Relaxed structures from a DFT study of an O vacancy near the interface of amorphous Al2O3 on monolayer WSe2

They can include metastable forms and reference structures, such as a clean host or a free molecule. Learned potentials proposed many of the starting structures, and made any amorphous part.

A periodic cell (Al128H16O199Se64W32, charge +1, net moment 1 μB), relaxed in HSE06+D3(BJ):
439
Lattice="13.1978 11.4296 0 -13.1978 11.4296 0 0 0 19.3007" pbc="T T T"
Se 0.714 0.839 1.644
Se -4.242 3.708 1.637
Se 2.351 3.695 1.617
Se -5.881 6.545 1.588
Se 4.009 6.536 1.587
Se 7.32 6.543 1.61
Se -2.588 6.576 1.642
Se 0.697 6.557 1.625
Se -10.854 9.419 1.59
Se -7.543 9.424 1.572
Se -4.234 9.428 1.596
Se -0.947 9.435 1.613
Se 2.348 9.421 1.587
Se 5.658 9.419 1.579
Se 8.966 9.419 1.61
Se -9.195 12.282 1.603
Se -5.884 12.291 1.612
Se -2.591 12.295 1.645
Se 0.712 12.274 1.641
Se 4.002 12.28 1.599
Se 7.314 12.284 1.605
Se 10.609 12.283 1.642
Se -7.537 15.124 1.623
Se 2.345 15.126 1.615
Se 5.658 15.122 1.608
Se 0.688 17.986 1.635
Se 4.003 17.967 1.578
Se -0.95 20.858 1.625
Se -0.953 3.732 1.678
Se -4.246 15.146 1.663
Se -0.96 15.171 1.694
Se -2.591 18.005 1.669
W -9.192 8.45 3.217
W -5.898 8.46 3.226
W 4.005 8.452 3.222
W 7.298 8.461 3.242
W -7.543 11.323 3.246
W 5.655 11.325 3.244
W 5.657 17.036 3.246
W -2.604 2.756 3.3
W 0.717 2.755 3.293
W -4.246 5.614 3.276
W -0.948 5.628 3.304
W 2.365 5.601 3.26
W 5.656 5.607 3.263
W -2.594 8.48 3.271
W 0.707 8.475 3.256
W -10.827 11.316 3.262
W -4.251 11.321 3.27
W -0.939 11.325 3.286
W 2.369 11.318 3.259
W 8.945 11.322 3.269
W 12.258 11.323 3.29
W -9.198 14.179 3.272
W -5.895 14.18 3.292
W -2.604 14.189 3.316
W 0.715 14.186 3.297
W 4.001 14.18 3.264
W 7.305 14.179 3.273
W -4.248 17.047 3.305
W 2.367 17.03 3.259
W -0.949 17.058 3.326
W -2.594 19.911 3.292
W 0.708 19.904 3.265
Se 0.728 0.841 4.92
Se -4.26 3.71 4.941
Se 2.366 3.71 4.938
Se -5.906 6.575 4.902
Se -2.607 6.586 4.936
Se 0.728 6.572 4.912
Se 4.009 6.565 4.9
Se 7.286 6.58 4.923
Se -10.81 9.398 4.891
Se -7.558 9.402 4.87
Se -4.272 9.401 4.894
Se -0.937 9.42 4.924
Se 2.38 9.4 4.889
Se 5.634 9.412 4.877
Se 8.924 9.413 4.908
Se -9.181 12.268 4.916
Se -5.905 12.26 4.923
Se -2.606 12.262 4.937
Se 0.729 12.269 4.92
Se 4.017 12.272 4.912
Se 7.291 12.27 4.917
Se 10.588 12.268 4.935
Se -7.554 15.137 4.929
Se 2.371 15.139 4.937
Se 5.65 15.139 4.915
Se 0.738 18.001 4.92
Se 4.018 17.991 4.892
Se -0.932 20.854 4.937
Se -0.941 3.709 4.95
Se -4.261 15.136 4.963
Se -0.937 15.136 4.965
Se -2.604 18.02 4.961
H 1.415 7.444 7.047
H 1.387 18.868 7.039
H -11.516 11.108 7.088
H 1.755 11.093 7.116
H -3.666 6.228 7.43
H -3.643 17.661 7.418
H 7.44 8.526 7.744
H -5.753 8.565 7.724
O -0.836 12.032 7.691
O 12.319 12.018 7.717
O -6.246 9.394 7.807
O 6.954 9.361 7.804
O 9.685 10.249 7.845
O -3.483 10.289 7.773
O -11.737 10.525 7.819
O 1.389 2.239 7.91
O -3.748 5.428 7.947
O 1.504 10.531 7.853
O 1.407 13.682 7.938
O -3.74 16.861 7.931
O 1.347 7.59 8.001
Al -2.555 11.847 8.047
O 1.317 19.021 7.993
O -6.339 6.106 8.143
Al 10.609 11.801 8.103
O 4.213 18.929 8.118
O 6.886 6.153 8.167
O 4.258 7.516 8.17
O -4.085 12.575 8.218
O -1.171 6.041 8.336
O 6.598 11.891 8.346
O 9.096 12.556 8.288
O -6.135 14.835 8.305
O -1.526 3.272 8.366
O -1.043 8.987 8.362
Al -5.158 10.911 8.377
Al 8.003 10.882 8.416
O -6.558 11.943 8.35
O -8.92 13.373 8.386
O 4.283 13.358 8.439
O -1.536 14.67 8.36
O 7.073 14.807 8.353
O -1.178 17.437 8.385
O -1.09 20.383 8.41
Al -0.236 2.185 8.453
O 4.402 4.742 8.527
Al -7.891 8.932 8.491
Al 5.341 8.946 8.548
Al -0.22 13.614 8.464
O 4.394 16.147 8.543
O -8.964 10.317 8.595
Al -0.178 10.58 8.601
Al -0.211 21.981 8.602
Al -0.317 7.406 8.737
O 4.23 10.297 8.667
Al -7.825 14.727 8.683
Al 5.378 14.716 8.717
Al -2.271 4.771 8.833
Al -5.26 4.954 8.825
Al -2.291 16.165 8.834
Al -5.25 16.392 8.81
Al -0.328 18.811 8.755
Al 5.379 6.295 8.905
Al 5.358 17.727 8.891
Al 5.047 11.844 9.037
Al -8.143 11.858 8.977
Al 2.722 18.757 9.049
Al 2.747 7.325 9.059
Al 10.546 9.422 9.14
Al -2.615 9.462 9.053
Al -10.596 13.449 9.062
Al 2.608 13.448 9.098
Al -4.968 13.754 9.085
Al 8.258 13.768 9.162
Al -10.749 10.294 9.348
Al 2.456 10.279 9.402
O -3.892 15.121 9.513
O -3.89 3.714 9.568
O -1.833 11.043 9.646
O 11.347 11.016 9.682
O -7.275 8.012 9.819
O 2.337 5.845 9.888
O 5.985 8.076 9.899
O -3.435 8.232 9.887
O 2.326 17.273 9.879
O 0.728 10.101 10.049
O -10.493 11.917 10.002
O 2.714 11.914 10.04
O -3.502 19.645 10.008
O 0.73 21.53 10.032
O -4.845 10.491 10.111
O 8.264 10.486 10.15
O -0.032 1.75 10.225
Al 3.624 4.6 10.19
O 2.867 8.656 10.239
O -0.044 13.164 10.237
Al 3.607 16.034 10.203
O 2.888 20.121 10.195
O 2.479 3.187 10.42
O 0.13 7.429 10.484
O 2.467 14.617 10.45
O -7.92 14.809 10.513
O 5.278 14.797 10.546
O 0.179 18.849 10.476
O -2.552 5.538 10.645
O -5.6 16.428 10.65
O -5.609 5.031 10.668
O 4.94 5.918 10.65
O -8.111 12.065 10.72
O -5.451 13.186 10.655
O 7.717 13.158 10.702
O -2.613 16.941 10.685
O 4.918 17.337 10.65
O 5.106 12.029 10.792
Al 1.033 5.994 11.132
Al -4.683 8.968 11.113
Al -1.245 12.142 11.148
Al 11.967 12.166 11.127
Al 1.018 17.387 11.129
Al -3.964 4.477 11.249
Al 8.524 9.021 11.247
Al -3.975 15.795 11.222
O 0.085 4.48 11.278
Al -2.522 7.272 11.281
O 0.045 15.881 11.266
Al -0.031 9.216 11.385
Al -4.646 11.711 11.447
Al 8.634 11.74 11.436
Al -2.575 18.677 11.359
Al 0.005 20.601 11.355
Al 0.913 2.801 11.492
Al -7.466 7.645 11.49
Al 5.778 7.679 11.542
Al -7.052 13.227 11.53
Al 0.884 14.226 11.501
Al -9.688 12.048 11.647
O 10.274 12.478 11.586
Al 6.117 13.268 11.575
Al -7.162 16.16 11.557
Al 6.019 16.176 11.589
O -1.752 8.865 11.711
Al 3.498 12.027 11.684
O -2.959 12.318 11.663
O -1.695 20.237 11.703
O -4.133 7.466 11.972
Al 2.948 8.589 12.027
O -6.311 8.908 12.018
Al 2.998 20.13 11.983
O -2.734 14.846 12.115
O -2.732 3.54 12.159
Al -1.454 4.76 12.166
O 6.878 8.979 12.19
Al -1.496 16.135 12.166
O -4.136 18.967 12.198
O -0.588 22.262 12.235
O -0.571 10.828 12.254
O 9.236 10.222 12.356
O 3.551 10.329 12.414
O -9.603 10.377 12.398
O 2.052 6.266 12.496
O -4.149 10.085 12.494
O -6.158 11.848 12.538
O -11.34 12.456 12.523
O 1.994 17.612 12.508
O 1.321 20.3 12.539
O -0.634 1.863 12.637
O -6.785 6.353 12.642
O 6.476 6.368 12.64
O -8.838 7.793 12.614
O 4.394 7.786 12.639
O 1.273 8.854 12.569
O 1.861 12.419 12.571
O -0.653 13.262 12.648
O -6.616 14.695 12.633
O -1.543 6.492 12.66
O 7.047 11.869 12.664
O 6.582 14.728 12.651
O -1.562 17.878 12.672
O -8.908 13.32 12.789
O 4.294 13.3 12.821
O 4.527 4.767 12.995
Al 10.899 10.032 13.015
O 4.491 16.191 13.027
O -4.448 16.404 13.034
O 1.802 3.481 13.054
O -4.474 5.134 13.097
Al -5.128 6.762 13.14
Al -2.388 10.003 13.067
O 1.772 14.873 13.07
Al -2.601 13.328 13.214
Al 10.624 13.416 13.162
Al -5.062 18.016 13.258
Al 6.787 10.235 13.392
Al 0.313 0.515 13.453
Al 0.297 11.934 13.486
Al -5.834 9.645 13.591
O 8.764 13.69 13.639
Al 2.639 5.118 13.707
Al 2.623 16.528 13.721
O -0.969 4.306 13.828
Al 5.005 6.438 13.751
O -4.474 13.587 13.762
O -1.005 15.7 13.825
Al 4.969 17.893 13.792
Al -10.465 13.403 13.872
Al 2.714 13.416 13.888
Al -8.014 14.632 13.884
Al 5.2 14.641 13.918
Al -5.268 15.133 13.872
Al 7.956 15.234 13.886
O 10.815 11.54 14.003
Al -9.265 10.397 14.127
O -2.394 11.504 14.05
Al -5.712 12.407 14.122
Al 3.735 10.427 14.151
Al -1.435 7.066 14.294
O -5.319 8.032 14.347
Al 1.101 8.96 14.296
Al 7.709 12.493 14.315
Al -1.404 18.517 14.275
O -2.224 20.153 14.342
Al 1.176 20.408 14.271
Al 0.494 3.572 14.361
O -2.253 8.687 14.376
Al 0.461 14.981 14.372
O -7.64 9.972 14.611
O 5.403 10.102 14.58
O 0.462 10.547 14.724
O 7.851 10.752 14.695
O 0.486 21.989 14.677
O 0.939 1.88 14.832
O 3.608 6.189 14.817
O -10.334 9.124 14.836
O -5.29 10.863 14.783
O -9.879 11.91 14.848
O 6.539 15.74 14.847
O -6.627 15.756 14.841
O 3.547 17.628 14.83
O 3.665 3.225 14.926
O 2.797 9.091 14.863
O 3.232 11.932 14.896
O 6.186 13.232 14.921
O -7.055 13.253 14.909
O 0.892 13.296 14.862
O 0.193 19.094 14.924
O -2.231 2.339 14.966
O 1.419 4.929 15.027
O 0.162 7.634 14.961
O -2.242 13.747 14.986
O 3.661 14.637 14.952
O 1.394 16.327 15.037
Al -1.99 4.074 15.301
O 5.891 7.036 15.341
Al -2 15.49 15.312
O -7.373 6.962 15.435
O -2.136 5.932 15.474
O -2.119 17.389 15.453
Al -2.587 12.067 15.726
Al 10.639 12.095 15.658
O -3.87 4.164 15.795
O -3.819 15.619 15.89
Al 7.509 7.548 16.1
Al -5.662 7.635 16.077
Al -2.664 8.935 16.117
O 8.771 12.63 16.055
Al -2.661 20.424 16.057
O -0.383 3.615 16.232
O -0.417 15.051 16.249
Al 4.46 6.466 16.298
Al 4.385 17.881 16.333
O -3.877 19.168 16.337
Al -7.453 10.145 16.385
Al 5.675 10.149 16.374
Al 8.157 10.817 16.432
O -4.246 12.623 16.418
O -3.806 7.684 16.529
O -3.3 10.464 16.528
O 9.872 10.527 16.515
Al -4.985 10.903 16.533
O -0.995 11.94 16.545
O 12.225 11.95 16.49
Al 6.596 16.125 16.546
Al 0.189 22.017 16.497
Al 0.261 1.854 16.614
Al -3.598 5.906 16.641
Al -10.192 8.985 16.649
Al 0.157 10.572 16.551
Al -9.996 11.977 16.616
Al 0.217 13.279 16.643
Al -6.547 16.082 16.558
Al -3.575 17.375 16.599
Al 3.641 3.518 16.683
Al 0.903 4.829 16.704
Al 2.982 8.971 16.676
O 7.104 9.176 16.682
Al 3.149 11.988 16.664
Al -7.122 13.186 16.68
Al 6.049 13.174 16.68
Al 3.613 14.937 16.707
Al 0.876 16.257 16.71
Al 0.154 19.253 16.744
Al 0.147 7.805 16.783
O -6.039 9.216 16.811
Al 8.888 14.213 16.845
O 4.885 4.831 16.949
O -5.461 5.973 16.858
O -1.078 9.069 16.89
O -9.151 10.411 16.945
O -5.468 17.4 16.941
O -1.089 20.512 16.852
O 1.307 9.162 17.039
O 4.003 10.415 16.951
O 6.569 11.54 17.045
O -11.706 11.947 17.04
Al -4.223 14.25 16.995
O 4.838 16.243 16.985
O 1.312 20.615 16.979
O -6.621 11.577 17.064
O 1.453 11.94 17.095
O -8.868 13.326 17.128
O 4.31 13.308 17.151
O -6.039 14.509 17.246
O 7.123 14.512 17.225
O 2.07 3.688 17.344
O 3.854 7.673 17.299
O 3.733 19.063 17.337
O 2.039 15.112 17.363
O 0.345 17.718 17.439
O 0.385 6.273 17.464
O -3.059 2.659 18.042
O -2.818 5.295 18.091
O -2.777 17.008 18.112
O -2.97 14.352 18.2
H -1.858 17.284 18.163
H -1.428 2.217 18.301
H -2.875 3.597 18.288
H -1.961 5.673 18.294
O -0.435 2.114 18.366
O -0.436 13.6 18.394
H -1.42 13.83 18.361
H -2.818 15.309 18.374
H -0.118 2.826 18.934
H -0.009 14.268 18.94

A periodic cell (Al128H16O199Se64W32), relaxed in HSE06+D3(BJ):
439
Lattice="13.1978 11.4296 0 -13.1978 11.4296 0 0 0 19.3007" pbc="T T T"
Se 0.706 0.881 1.632
Se 2.344 3.739 1.604
Se -4.252 3.753 1.624
Se -5.891 6.591 1.58
Se -2.599 6.622 1.628
Se 0.689 6.604 1.613
Se 4.003 6.584 1.578
Se 7.312 6.588 1.6
Se -10.861 9.462 1.581
Se -7.551 9.468 1.565
Se -4.242 9.474 1.59
Se -0.956 9.482 1.606
Se 2.341 9.468 1.584
Se 5.649 9.464 1.572
Se 8.956 9.462 1.599
Se -9.201 12.325 1.594
Se -5.89 12.335 1.604
Se -2.597 12.338 1.64
Se 0.705 12.319 1.638
Se 3.993 12.326 1.594
Se 7.303 12.327 1.594
Se 10.6 12.325 1.629
Se -7.544 15.17 1.613
Se 2.335 15.17 1.612
Se 5.646 15.167 1.601
Se 0.68 18.029 1.628
Se 3.993 18.011 1.572
Se -0.959 20.9 1.615
Se -0.961 3.774 1.662
Se -4.252 15.19 1.652
Se -0.966 15.213 1.687
Se -2.601 18.049 1.657
W 2.359 5.645 3.246
W -9.199 8.495 3.211
W -5.906 8.505 3.22
W 0.697 8.521 3.248
W 3.998 8.498 3.218
W 7.289 8.505 3.234
W -7.55 11.368 3.239
W 5.646 11.369 3.238
W 5.649 17.081 3.239
W -2.612 2.799 3.285
W 0.708 2.798 3.279
W -4.255 5.659 3.265
W -0.959 5.67 3.289
W 5.649 5.652 3.255
W -2.602 8.524 3.263
W -10.836 11.36 3.253
W -4.258 11.366 3.265
W -0.946 11.37 3.282
W 2.36 11.365 3.256
W 8.936 11.366 3.258
W 12.25 11.367 3.278
W -9.205 14.223 3.261
W -5.903 14.225 3.282
W -2.612 14.233 3.308
W 0.706 14.229 3.295
W 3.992 14.225 3.26
W 7.295 14.224 3.263
W -4.257 17.091 3.295
W -0.959 17.102 3.317
W 2.358 17.074 3.254
W 0.699 19.949 3.257
W -2.603 19.955 3.282
Se 0.717 0.885 4.91
Se -4.267 3.753 4.928
Se -0.95 3.752 4.936
Se 2.356 3.754 4.926
Se -5.913 6.619 4.894
Se -2.615 6.628 4.925
Se 0.718 6.612 4.893
Se 4 6.607 4.892
Se 7.277 6.624 4.916
Se -10.819 9.443 4.883
Se -7.565 9.449 4.864
Se -4.279 9.447 4.888
Se 2.37 9.446 4.882
Se -0.946 9.463 4.918
Se 5.63 9.457 4.873
Se 8.914 9.458 4.898
Se -9.189 12.313 4.907
Se -5.913 12.308 4.916
Se -2.612 12.308 4.934
Se 0.72 12.313 4.923
Se 4.01 12.316 4.908
Se 7.284 12.316 4.908
Se 10.58 12.312 4.922
Se -7.561 15.181 4.92
Se 2.362 15.183 4.934
Se 5.644 15.184 4.908
Se 0.726 18.047 4.912
Se 4.01 18.036 4.886
Se -0.941 20.899 4.927
Se -4.27 15.181 4.954
Se -0.947 15.181 4.96
Se -2.615 18.064 4.952
H 1.355 7.318 7.015
H 1.877 10.837 7.141
H -11.514 11.087 7.105
H 1.385 18.838 7.054
H -3.666 6.21 7.418
H -3.626 17.629 7.414
O -0.806 12.002 7.718
O 12.308 11.982 7.71
H 7.426 8.433 7.806
H -5.74 8.506 7.75
O -6.225 9.341 7.805
O 6.951 9.277 7.849
O 9.676 10.218 7.838
O -3.459 10.287 7.783
O -11.74 10.491 7.824
O 1.389 2.187 7.9
O -3.751 5.408 7.931
O 1.554 10.434 7.947
O -3.733 16.836 7.937
O 1.322 7.516 7.963
O 1.411 13.691 7.959
O 1.318 18.987 8.008
O -6.341 6.084 8.131
Al -2.531 11.846 8.085
Al 10.599 11.766 8.105
O 4.215 18.898 8.125
O 6.873 6.126 8.156
O 4.26 7.461 8.166
O -4.074 12.563 8.239
O -1.184 6.019 8.316
O 6.572 11.812 8.312
O -6.573 11.868 8.317
O 9.09 12.53 8.279
O -6.103 14.8 8.3
Al -0.238 2.145 8.445
O -1.513 3.252 8.358
O -1.028 8.98 8.38
Al 7.989 10.831 8.419
Al -5.145 10.888 8.379
O -8.911 13.325 8.381
O 4.288 13.322 8.438
O -1.554 14.621 8.382
O 7.079 14.778 8.352
O -1.163 17.387 8.386
O -1.09 20.344 8.402
O 4.422 4.677 8.498
Al -7.877 8.9 8.488
Al -0.21 13.597 8.495
O 4.401 16.118 8.541
Al 5.34 8.875 8.6
O -8.969 10.269 8.6
Al -0.14 10.559 8.639
Al -0.215 21.946 8.604
Al -0.331 7.384 8.726
Al -7.795 14.671 8.678
Al 5.381 14.681 8.722
Al -2.276 4.745 8.822
Al -5.262 4.936 8.815
O 4.238 10.218 8.78
Al -5.252 16.381 8.812
Al -0.33 18.771 8.769
Al 5.382 6.25 8.943
Al -2.293 16.135 8.865
Al 5.36 17.698 8.893
Al 2.732 7.24 9.004
Al -8.14 11.809 8.98
Al -10.59 13.394 9.047
Al 10.545 9.387 9.127
Al -2.6 9.46 9.069
Al 5.04 11.8 9.054
Al 2.613 13.409 9.108
Al -4.917 13.766 9.115
Al 2.726 18.718 9.061
Al 8.281 13.756 9.159
Al -10.754 10.245 9.358
Al 2.482 10.192 9.544
O -3.876 3.706 9.557
O -3.875 15.132 9.555
O -1.823 11.033 9.675
O 11.342 10.979 9.676
O 2.295 5.74 9.806
O -7.263 7.986 9.82
O 5.955 7.962 9.937
O -3.42 8.219 9.887
O 2.328 17.234 9.889
O -10.492 11.871 9.999
O 2.725 11.886 10.05
O -3.493 19.626 10.007
O 0.722 21.489 10.034
Al 3.621 4.522 10.143
O 0.732 10.076 10.111
O -4.832 10.474 10.113
O 8.264 10.464 10.15
O -0.039 1.699 10.211
Al 3.617 16 10.206
O 2.882 20.077 10.211
O 2.803 8.476 10.279
O -0.034 13.143 10.263
O 2.475 3.125 10.409
O 0.102 7.367 10.474
O 2.489 14.584 10.465
O -7.903 14.754 10.505
O 5.289 14.794 10.546
O 0.176 18.819 10.489
O -2.545 5.527 10.642
O 4.852 5.826 10.649
O -5.458 13.155 10.642
O -5.629 16.415 10.628
O 4.915 17.322 10.65
O -5.605 5.019 10.657
O -8.105 12.028 10.722
O 7.732 13.147 10.69
O -2.597 16.94 10.697
O 5.125 12.061 10.787
Al 0.991 5.902 11.026
Al -4.672 8.957 11.117
Al 11.958 12.129 11.122
Al 1.025 17.361 11.144
Al -3.965 4.47 11.244
Al -1.25 12.143 11.178
O 0.072 4.421 11.271
Al -2.509 7.263 11.282
Al 8.528 8.996 11.257
Al -3.995 15.85 11.27
O 0.062 15.855 11.299
Al -0.039 9.216 11.436
Al 8.633 11.719 11.436
Al -2.598 18.661 11.391
Al -0.006 20.573 11.369
Al 0.912 2.721 11.495
Al -7.46 7.641 11.493
Al -4.649 11.7 11.45
Al -7.058 13.226 11.516
Al 0.926 14.179 11.542
Al 5.777 7.718 11.619
Al -9.685 12.018 11.641
O 10.273 12.465 11.575
Al 6.141 13.268 11.576
Al -7.172 16.165 11.567
Al 6.021 16.172 11.59
O -1.755 8.858 11.724
Al 3.519 12.034 11.694
O -2.969 12.319 11.676
O -1.699 20.213 11.736
O -4.123 7.455 11.97
Al 2.754 7.995 12.034
O -6.304 8.903 12.015
Al 2.978 20.074 12.003
O -2.738 3.523 12.142
O -2.749 14.861 12.142
Al -1.467 4.745 12.157
O 6.863 9.024 12.163
Al -1.489 16.124 12.19
O -4.176 18.938 12.173
O -0.586 22.245 12.232
O -0.579 10.82 12.293
O 2.095 6.28 12.375
O 9.246 10.21 12.351
O -9.625 10.347 12.393
O 3.559 10.41 12.391
O -4.148 10.075 12.498
O -6.153 11.842 12.542
O -11.357 12.459 12.501
O 1.819 12.506 12.54
O 2.016 17.643 12.51
O -0.627 1.853 12.626
O -6.772 6.347 12.636
O 6.461 6.36 12.638
O -8.822 7.783 12.626
O 1.248 8.778 12.6
O -6.625 14.686 12.633
O 6.593 14.731 12.649
O 1.306 20.285 12.554
O -1.534 6.48 12.661
O 4.366 7.744 12.685
O 7.058 11.878 12.659
O -0.689 13.253 12.669
O -1.578 17.865 12.706
O -8.919 13.295 12.783
O 4.292 13.333 12.828
O 1.803 3.483 13.026
O 4.501 4.74 13.014
Al 10.887 10.004 13.042
O 4.503 16.194 13.034
O -4.485 16.444 13.018
O -4.464 5.13 13.094
Al -5.119 6.759 13.142
Al -2.391 10.009 13.082
O 1.788 14.907 13.104
Al -2.615 13.343 13.231
Al 10.62 13.403 13.153
Al 6.778 10.241 13.398
Al -5.056 18.108 13.422
Al 0.299 0.497 13.453
Al 0.291 11.958 13.507
Al -5.834 9.649 13.588
O 8.77 13.693 13.63
Al 2.673 5.068 13.69
Al 2.625 16.543 13.732
O -0.984 4.29 13.81
Al 5.035 6.403 13.805
O -4.484 13.609 13.778
O -0.999 15.691 13.85
Al 4.986 17.883 13.798
Al -10.469 13.384 13.861
Al 2.726 13.421 13.895
Al -8.011 14.611 13.89
Al 5.202 14.636 13.919
Al -5.268 15.171 13.874
Al 7.959 15.231 13.88
O 10.833 11.538 13.995
Al -9.269 10.375 14.117
Al 3.728 10.394 14.086
O -2.421 11.502 14.068
Al -5.712 12.418 14.124
Al 0.482 3.56 14.332
Al -1.433 7.07 14.294
O -5.315 8.031 14.346
Al 1.103 8.982 14.318
Al 7.722 12.496 14.318
Al -1.427 18.51 14.311
Al 1.166 20.399 14.285
O -2.255 8.687 14.383
Al 0.474 15.004 14.405
O -2.226 20.153 14.387
O -7.642 9.961 14.601
O 5.397 10.096 14.568
O 0.458 10.564 14.734
O 7.869 10.764 14.671
O 0.491 21.987 14.683
O 0.945 1.878 14.816
O 3.562 6.167 14.803
O -10.333 9.102 14.831
O -5.299 10.865 14.786
O -9.891 11.888 14.835
O -6.664 15.735 14.839
O 6.55 15.742 14.847
O 3.563 17.628 14.838
O 3.644 3.206 14.916
O 2.79 9.087 14.877
O 3.222 11.91 14.877
O -7.076 13.229 14.908
O 6.196 13.235 14.917
O 0.889 13.305 14.871
O 0.183 19.093 14.949
O -2.232 2.333 14.953
O 1.391 4.94 14.97
O 0.159 7.644 14.97
O -2.236 13.745 15.008
O 3.673 14.634 14.97
O 1.402 16.358 15.06
Al -1.998 4.067 15.287
Al -2.003 15.494 15.336
O -7.359 6.955 15.439
O 5.803 6.992 15.4
O -2.138 5.926 15.463
O -2.104 17.378 15.497
Al -2.595 12.074 15.74
Al 10.642 12.089 15.655
O -3.865 4.16 15.8
Al 7.596 7.513 15.881
O -3.817 15.612 15.89
O 8.775 12.631 16.044
Al -5.659 7.631 16.078
Al -2.669 8.938 16.124
Al -2.641 20.418 16.123
O -0.391 3.617 16.206
Al 4.386 6.445 16.317
Al 5.69 10.106 16.348
O -0.396 15.057 16.27
Al 4.402 17.869 16.341
Al -7.448 10.148 16.372
Al 8.159 10.759 16.408
O -4.262 12.624 16.416
O -3.805 7.68 16.529
O -3.307 10.465 16.545
O 9.888 10.543 16.512
Al -4.989 10.91 16.535
O 12.237 11.968 16.485
Al -6.569 16.122 16.549
Al 6.609 16.109 16.55
O -3.79 19.182 16.528
Al 0.195 22.024 16.507
Al 0.277 1.868 16.608
Al -3.591 5.902 16.64
Al -10.177 8.97 16.643
O 7.135 9.144 16.598
Al 0.156 10.579 16.562
O -0.999 11.939 16.559
Al -9.995 11.963 16.604
Al 3.161 11.959 16.641
Al -3.585 17.388 16.642
Al 3.626 3.497 16.674
Al 0.89 4.835 16.658
Al 2.969 8.963 16.681
Al 6.06 13.143 16.675
Al -7.125 13.193 16.679
Al 0.213 13.279 16.65
Al 3.629 14.923 16.723
Al 0.893 16.272 16.735
Al 0.143 7.81 16.789
O -6.04 9.214 16.809
Al 8.892 14.2 16.842
Al 0.166 19.264 16.766
O -5.453 5.965 16.866
O -1.087 9.067 16.901
O -9.145 10.402 16.934
O -5.46 17.406 16.92
O -1.052 20.551 16.886
O 4.847 4.808 16.957
O 1.292 9.176 17.049
O 4.019 10.384 16.955
O 6.578 11.507 17.029
O -11.7 11.952 17.04
Al -4.241 14.257 16.987
O 4.855 16.234 16.995
O 1.336 20.619 16.982
O -6.627 11.579 17.068
O 1.461 11.945 17.096
O -8.879 13.313 17.123
O 4.319 13.284 17.149
O -6.057 14.525 17.235
O 7.127 14.495 17.228
O 2.034 3.664 17.295
O 3.712 7.603 17.334
O 3.753 19.055 17.343
O 0.366 6.263 17.448
O 2.064 15.136 17.387
O 0.368 17.734 17.471
O -3.057 2.668 18.046
O -2.792 5.309 18.09
O -2.769 16.919 18.136
H -1.911 5.66 18.237
O -2.99 14.316 18.204
H -1.864 17.235 18.194
H -1.424 2.237 18.286
H -2.872 3.609 18.28
O -0.43 2.142 18.357
O -0.461 13.597 18.4
H -1.453 13.809 18.351
H -2.823 15.279 18.366
H -0.12 2.87 18.906
H -0.058 14.291 18.931
